TmAu(100)/MgSb2O6(001), fit 2
functional: r2SCAN+rVV10
shortest nearest-neighbour distance across the interface: 2.07 Å
potential step due to the interface dipole: -1.26 eV

Fm-3m Al(100) on R-3m AgScO2(01-12)
functional: r2SCAN+rVV10
shortest nearest-neighbour distance across the interface: 1.78 Å
potential step due to the interface dipole: 1.16 eV

P-3m1 Ag2F(10-10) on P42/mnm GeO2(100)
functional: r2SCAN+rVV10
shortest nearest-neighbour distance across the interface: 1.82 Å
potential step due to the interface dipole: -1.02 eV

Pt(100)/AlAs(100), fit 2
functional: r2SCAN+rVV10
shortest nearest-neighbour distance across the interface: 2.44 Å
potential step due to the interface dipole: -0.147 eV

cubic C(111)/In2Si2O7(110)
functional: r2SCAN+rVV10
shortest nearest-neighbour distance across the interface: 1.42 Å

Fm-3m TiC(100) on F-43m AlSb(100)
functional: r2SCAN+rVV10
shortest nearest-neighbour distance across the interface: 1.95 Å
potential step due to the interface dipole: -0.449 eV

Pt(100)/CeO2(111)
functional: r2SCAN+rVV10
shortest nearest-neighbour distance across the interface: 2.08 Å
potential step due to the interface dipole: 1.30 eV

NaCl(100)/rhombohedral LaAlO3(01-12)
functional: r2SCAN+rVV10
shortest nearest-neighbour distance across the interface: 2.24 Å

TiW(100) [bcc (100)]/Ag2BaSnS4(001)
functional: r2SCAN+rVV10
shortest nearest-neighbour distance across the interface: 2.37 Å
potential step due to the interface dipole: -0.999 eV

Ti(0001)/Ca2AsI(0001)
functional: r2SCAN+rVV10
shortest nearest-neighbour distance across the interface: 2.72 Å
potential step due to the interface dipole: 0.580 eV

Nb3Si2(100)/AlN(10-10)
functional: r2SCAN+rVV10
shortest nearest-neighbour distance across the interface: 1.94 Å
potential step due to the interface dipole: -0.197 eV

IrO2(100)/AlN(11-20), fit 2
functional: r2SCAN+rVV10
shortest nearest-neighbour distance across the interface: 1.52 Å
potential step due to the interface dipole: 1.30 eV

PdCoO2(0001)/cubic ZnS(111)B, fit 2
functional: r2SCAN+rVV10
shortest nearest-neighbour distance across the interface: 2.32 Å
potential step due to the interface dipole: -1.46 eV

fcc Co(111)/hexagonal GaN(0001)A
functional: r2SCAN+rVV10
shortest nearest-neighbour distance across the interface: 1.79 Å
potential step due to the interface dipole: -0.495 eV

I41md NbAs(103) on F-43m ZnS(110), fit 2
functional: r2SCAN+rVV10
shortest nearest-neighbour distance across the interface: 2.44 Å
potential step due to the interface dipole: 0.0304 eV

Pm-3m HfRu(110) on Pm-3m BaSnO3(110)
functional: r2SCAN+rVV10
shortest nearest-neighbour distance across the interface: 2.00 Å
potential step due to the interface dipole: -0.0616 eV

Ho(0001)/hexagonal GaN(0001)B, fit 3
functional: r2SCAN+rVV10
shortest nearest-neighbour distance across the interface: 2.19 Å

Ta(100)/CaO(100)
functional: r2SCAN+rVV10
shortest nearest-neighbour distance across the interface: 2.18 Å
potential step due to the interface dipole: 3.29 eV

SrRuO3(100)/K2Te(110)
functional: r2SCAN+rVV10
shortest nearest-neighbour distance across the interface: 2.61 Å
potential step due to the interface dipole: 1.67 eV

Pt(100)/Sr3Ti2O7(001), fit 2
functional: r2SCAN+rVV10
shortest nearest-neighbour distance across the interface: 2.10 Å
potential step due to the interface dipole: 3.52 eV

BaAg5(10-10)/AlN(10-10), fit 2
functional: r2SCAN+rVV10
shortest nearest-neighbour distance across the interface: 2.53 Å
potential step due to the interface dipole: -1.20 eV

P63/mmc Dy(0001) on Fm-3m SrF2(111)
functional: r2SCAN+rVV10
shortest nearest-neighbour distance across the interface: 2.32 Å
potential step due to the interface dipole: 1.74 eV

Fm-3m Ir(100) on Fm-3m LiF(100)
functional: r2SCAN+rVV10
shortest nearest-neighbour distance across the interface: 2.66 Å
potential step due to the interface dipole: 1.72 eV

tetragonal MoO2(101)/AlSb(110)
functional: r2SCAN+rVV10
shortest nearest-neighbour distance across the interface: 1.76 Å
potential step due to the interface dipole: -1.06 eV

Pm-3m NiAl(110) on Pnma SrHfO3(010), fit 3
functional: r2SCAN+rVV10
shortest nearest-neighbour distance across the interface: 1.91 Å
potential step due to the interface dipole: 3.90 eV

YCu5(10-10)/Ge(111), fit 2
functional: r2SCAN+rVV10
shortest nearest-neighbour distance across the interface: 2.36 Å
potential step due to the interface dipole: -1.17 eV

Fm-3m ThSe(100) on F-43m BAs(100)
functional: r2SCAN+rVV10
shortest nearest-neighbour distance across the interface: 2.48 Å

R-3c Ni3C(01-12) on P42/mnm GeO2(110), fit 2
functional: r2SCAN+rVV10
shortest nearest-neighbour distance across the interface: 1.86 Å
potential step due to the interface dipole: -1.57 eV

TaP(001)/BaSnO3(100)
functional: r2SCAN+rVV10
shortest nearest-neighbour distance across the interface: 1.89 Å
potential step due to the interface dipole: 1.15 eV

CaTi2O4(001)/BAs(100)
functional: r2SCAN+rVV10
shortest nearest-neighbour distance across the interface: 2.86 Å

Zr3Al3C5(0001)/InGaO3(0001)
functional: r2SCAN+rVV10
shortest nearest-neighbour distance across the interface: 1.74 Å
potential step due to the interface dipole: -3.93 eV

Fm-3m Cu(111) on 4H SiC(10-10)
functional: r2SCAN+rVV10
shortest nearest-neighbour distance across the interface: 2.06 Å
potential step due to the interface dipole: -0.273 eV